Calculations on the reaction O-H* + Hf(OtBu)4 → O-Hf(OtBu)3* + tBuOH (Hf(OtBu)4 = tetrakis(tert-butoxo)hafnium) at a full inhibitor layer of bis(dimethylamino)dimethylsilane (bound by SiMe2(NMe2)2 + H* → SiC4H12N* + C2H7N; 2.1 per nm²) on a-SiO₂ (4.1 OH/nm²) (1.45 nm² cell, gas at 10 Pa) with transition-state theory on ωB97M-V//r²SCAN+rVV10 (remark: not checked against measurements; crowded by its periodic images; one patch of a glass that a learned potential made; the slab has a lower form; with estimated vibrations) yield a base-10 logarithm of the per-site net rate in s⁻¹ at 150 °C, assuming no competing reactions of -9.6, a base-10 logarithm of the per-site net rate in s⁻¹ at 250 °C, assuming no competing reactions of -9.0 and a base-10 logarithm of the per-site net rate in s⁻¹ at 350 °C, assuming no competing reactions of -8.5.